Simulation summary

formula & space group & case & functional & remark & result \\
\hline
GeNb2GaSb2 & P-4m2 & - & PET-OMat-S (machine-learned potential) & - & elastic constant C$_{44}$ 83.58 GPa; ν (Hill average) 0.249; polycrystalline longitudinal sound velocity 5.018 km s⁻¹; isotropic aggregate V$_{S}$ 2.902 km s⁻¹; Debye temperature from elastic wave velocities 356.4 K \\
KSbSe2 & R-3m & - & hybrid DFT (HSE06) & - & calculated direct gap E$_{g}$,dir 1.708 eV \\
Mg2NaAlTe4 & I-42m & - & hybrid DFT (HSE06) & - & calculated direct gap E$_{g}$,dir 3.039 eV \\
body-centered cubic niobium metal & - & +2% biaxial strain in the (001) plane & hybrid DFT (HSE06) & - & D(E) averaged from about 0.2 eV below to about 0.2 eV above E$_{F}$ 1.292 states/eV per atom; ⟨v$_{F}$⟩ 6.401 10⁵ m/s \\
Y$_{2}$BiTe & No. 166 & - & DFT (PBEsol) & - & Debye temperature from elastic wave velocities 229.8 K \\
Cd$_{3}$In$_{2}$GaP$_{3}$Se$_{3}$ & No. 8 & -0.8% biaxial strain in the (010) plane & hybrid DFT (HSE06) & - & calculated direct gap E$_{g}$,dir 1.432 eV; elastic strain energy 1.227 meV per atom; mean in-plane stress σ$_{∥}$ (positive = tensile) -0.943 GPa \\
PdAuSn4 & P4/mmm & - & DFT (r2SCAN) & - & ΔH$_{f}$ -0.18 eV atom⁻¹ \\
Hf$_{2}$TiSe$_{3}$Te$_{3}$ & No. 156 & at 1.5 GPa & HSE06+D3(BJ) & - & cell volume per atom 24.0 Å3/atom \\
ordered Si$_{0.4375}$Ge$_{0.5625}$ & No. 156 & +0.8% uniaxial strain along [0001] & Tersoff (force field) & - & lowest zone-center optical phonon frequency (negative if imaginary) 44.13 1/cm \\
antiperovskite Ba$_{3}$SnO & No. 221 & - & DFT (PBEsol) & - & polycrystalline longitudinal sound velocity 3.678 km s⁻¹; isotropic aggregate V$_{S}$ 2.182 km s⁻¹; Debye temperature from elastic wave velocities 228.3 K \\
ordered AgSbSe$_{1.5}$S$_{1.5}$ & No. 8 & - & DFT (PBEsol) & - & ΔH$_{f}$ -0.06 eV atom⁻¹ \\
BeZn$_{3}$S$_{4}$ & No. 215 & - & DFT (LDA) & - & reciprocal of the direction-averaged inverse hole effective mass 0.448 mₑ; VRH shear modulus G 42.91 GPa; Young's modulus (Voigt–Reuss–Hill average) 111.1 GPa; elastic constant C$_{11}$ 126.5 GPa; elastic constant C$_{12}$ 71.69 GPa \\
KCa$_{2}$InBr$_{6}$ & No. 146 & - & DD-r2SCANH & - & calculated direct gap E$_{g}$,dir 5.570 eV \\
ordered GaP$_{0.8}$Sb$_{0.2}$ & No. 44 & - & GLLB-SC & - & reciprocal of the direction-averaged inverse hole effective mass 0.289 mₑ \\
barium fluorotitanate (BaTiF$_{6}$) & No. 67 & on the lattice of BaZrF6 & SevenNet-l3i5+D3(BJ) (machine-learned potential) & - & lowest zone-center optical phonon frequency (negative if imaginary) -193.8 1/cm \\
Ti$_{4}$Ru$_{3}$Al & No. 123 & - & hybrid DFT (HSE06) & - & calculated band gap 0.00 eV \\
SrHg$_{2}$Ga$_{2}$ & No. 139 & - & hybrid DFT (HSE06) & - & lowest zone-center optical phonon frequency (negative if imaginary) 25.37 1/cm \\
Zn$_{2}$LaCu & No. 216 & - & MACE-MPA-0 (machine-learned potential) & - & ΔH$_{f}$ -0.21 eV atom⁻¹ \\
TaZnAl$_{2}$ & No. 119 & on the lattice of WZnAl2 & DFT (PBEsol) & - & phonon-limited basal-plane resistivity at 300 K 13.04 μΩ cm; c-axis resistivity due to electron-phonon scattering at 300 K 11.16 μΩ cm; total EPC strength λ 0.210; electronic mean free path ℓ at 300 K 13.12 nm \\
Ba$_{2}$CuSeO$_{6}$ & No. 225 & - & DFT (r2SCAN) & - & ΔH$_{f}$ -1.76 eV atom⁻¹ \\
Sr$_{2}$AsPS$_{6}$ & No. 146 & - & rVV10 & - & ΔH$_{f}$ -1.08 eV atom⁻¹ \\
ordered Hf$_{0.5}$Zr$_{0.5}$Mn$_{2}$ & No. 216 & - & DFT (PBEsol) & without LO-TO splitting & highest-frequency Γ mode without LO–TO splitting 331 1/cm \\
ottemannite (ditin trisulfide) & - & +1.5% uniaxial strain along [010], other dimensions held & DFT (PBEsol) & - & lowest zone-center optical phonon frequency (negative if imaginary) 30.44 1/cm \\
ordered Sc$_{0.25}$Ga$_{0.5}$Al$_{0.25}$N & No. 156 & -4.5% biaxial strain in the (0001) plane & DFT (r2SCAN) & - & unit-cell edge length a 3.095 Å; c 10.78 Å; mass density 4.965 g/cc; mean NN distance 1.911 Å; shortest N nearest-neighbour distance 1.869 Å; distance from N to its farthest first-shell neighbor 2.129 Å \\